Computed values

Ni7Ge3 in C2/m by r2SCAN meta-GGA → bulk modulus B_0 192 GPa
monoclinic LiVO2(OH)2 in P21, monoclinic by r2SCAN meta-GGA → self-trapping energy E_ST for electrons 1.49 eV, self-trapped electron level depth 2.99 eV, depth of the self-trapped electron level on V 2.99 eV
CsPb26Se26Br in R3m by HSEsol → density 8.16 g/cm3
CaSnF6 in R-3 by r2SCAN meta-GGA → effective mass of electrons 0.79 mₑ
monoclinic bismuth dioxide in C2/c, monoclinic by HSE06 hybrid DFT → formation energy -0.9 eV/atom
triclinic Ca2Ag4Sn3GeCl16 in P1, triclinic by r2SCAN+rVV10 → net spin moment 0.0 μB per atom
orthorhombic CaAl2ThO6 in Pmn21, orthorhombic by HSE06 hybrid DFT → computed minimum direct energy gap 6.88 eV
tetragonal Ag5Cu2I8 in P-42m, tetragonal by r2SCAN meta-GGA → bulk modulus B_0 23 GPa